First-principles data

HSE06@PBE gives the (010) facet of hafnium zirconate (HfZrO4) in Pmmn (3.6 Å thick film) a valence band maximum below the vacuum level of 7.27 eV. GGA-PBEsol predicts that the (100) facet of Pd2SrP2 in I4/mmm (8.4 Å thick film) has a surface energy per unit area of 1.00 J m-2. GGA-PBEsol predicts that the (100) surface of LaAlTe3 in I-4m2 (4.4 Å film) has a conduction band minimum below the vacuum level of 4.17 eV. GGA-PBE predicts that the (001) surface of Co in Fm-3m (8.8 Å film) has a density of states N(E) averaged over approximately EF ± 0.2 eV of 1.198 states/eV per atom, an electron spin polarization in an energy window around EF of -74.59 % and a largest atomic spin magnetic moment of 1.920 μB. r²SCAN gives cubic diamond (carbon) a lattice parameter along the a axis of 3.560 angstrom. In the lab, C (Fd-3m) shows a = 3.566 Å (diamond). WC predicts that the (100) surface of W2MoSi6 in C2/m (7.8 Å film) has a work function of 4.50 eV. LDA predicts that the (110) surface of Cu in Fm-3m (7.5 Å film) (remark: doubtful) has a density of states N(E) averaged over approximately EF ± 0.2 eV of 0.339 states/eV per atom. GGA-PBEsol gives the Zn_Cu defect in GaCuI4 in I-4 (1-in-5 replacement) a lattice parameter along the a axis of 6.045 angstrom, a length of lattice vector c of 11.55 angstrom, an average distance from the dopant site to its 4 nearest neighbors of 2.614 angstrom and a change in average atomic volume of -1.091 %. r2SCAN0 predicts that Zn2HgCd2S5 in R3m has a calculated maximum bandgap in the neighbourhood of the Fermi energy of 2.428 eV and a calculated occupied-unoccupied gap of 2.428 eV. GGA-PBEsol gives AlCoRu in I4mm an elastic stiffness c13 of 184.0 GPa, an elastic stiffness c33 of 267.8 GPa, an elastic stiffness c44 of 162.2 GPa, a largest atomic spin magnetic moment of 1.368 μB, a Poisson's ratio (Voigt–Reuss–Hill average) of 0.289 and a polycrystalline P-wave velocity of 6.505 km/s. HSE06@PBE predicts that Al6GaLuO12 in R3 has a calculated energy band gap of 6.61 eV. LDA predicts that a two-dimensional crystal of H2NiO2 in P-3m1 (1 monolayer) has a conduction-band effective mass of 1.96 m₀. r²SCAN gives a two-dimensional crystal of Hf6S10TeSe (remark: doubtful: it includes the strain energy of another functional's geometry) an E_f of -1.73 eV per atom. GGA-PBE predicts that the (001) facet of Al2SiO5 in Cmcm (13.6 Å thick film) has a valence band maximum below the vacuum level of 7.87 eV. LDA predicts that the (11-20) facet of Ge2SbAuTe5 in P3m1 (4.2 Å thick film) has a valence band maximum below the vacuum level of 4.52 eV. PET-OMAD-S (machine-learned potential) gives Ga3In3P3Sb2As in Cm an E_f of -0.17 eV per atom. GGA-PBEsol gives the (100) facet of SnSi2Ge3 in Pmn2_1 (4.0 Å thick hydrogen-passivated film) a calculated energy band gap of 1.93 eV. PET-OMat-S (machine-learned potential) gives Hg5S3Se2 in R3m a mean atomic volume of 28.5 A^3/atom. GGA-PBEsol gives Sn4SrBa3O8 in P1 a mean separation ⟨d⟩ between strontium and its 6 closest neighbors of 2.704 angstrom. PW91 gives the (100) facet of Pb2SnS3 in Immm (8.3 Å thick film) a calculated energy band gap of 1.14 eV. GGA-PBEsol predicts that the (010) surface of YIn2Cu3O6 in C2/m (15.2 Å film) has a valence band maximum below the vacuum level of 4.60 eV. GGA-PBE predicts that the (11-20) facet of NbTaN2 in P-6m2 (8.8 Å thick film) has a density of states N(E) averaged over approximately EF ± 0.2 eV of 0.533 states/eV per atom. WC predicts that Ga5P2As3 in Imm2 has a harmonic mean of the directional hole effective masses of 0.146 m₀. SevenNet-l3i5 (machine-learned potential) gives the Ni_Co defect in epsilon-cobalt monosilicide (1-in-16 replacement) a substitutional energy of 0.33 eV. GGA-PBE gives the (100) surface of HfTiN2 in P4/nmm (7.8 Å film) a density of states N(E) averaged over approximately EF ± 0.2 eV of 0.533 states/eV per atom. GGA-PBE gives the Te_As defect (next to 3 Al and 1 Ga) in Al2Ga2PAs3 in P3m1 (16.7% Te substitution) (remark: doubtful: the moment doesn't fit the electron count, so bands are partly filled on this k-mesh) a total spin moment ms of the cell of 0.647 μB and a largest atomic spin magnetic moment of 0.146 μB. GGA-PBE gives the (001) facet of rutile-type tungsten(IV) oxide (6.7 Å thick film) (remark: doubtful: it includes the strain energy of another functional's geometry) a surface energy per unit area of 1.53 J m-2. LAK predicts that Co3Rh in P-6m2 has a calculated energy band gap of 0.00 eV. GGA-PBEsol predicts that Al8P4Sb3As in R3m has a lattice parameter along the a axis of 8.131 angstrom and a length of lattice vector c of 20.00 angstrom. r²SCAN predicts that the (111) surface of cuprite-type Ag2O in Pn-3m (5.4 Å film) has a valence band maximum below the vacuum level of 5.40 eV. GGA-PBE gives the (101) facet of L10 FeNi in P4/mmm (12.3 Å thick film) a work function of 4.89 eV. GGA-PBE predicts that a neutral Al-on-Ru antisite in RuAl2 in I4/mmm (27-atom cell) has an average outward displacement of the defect's nearest neighbors of 0.025 angstrom and a largest displacement magnitude among host-lattice atoms of 0.052 angstrom.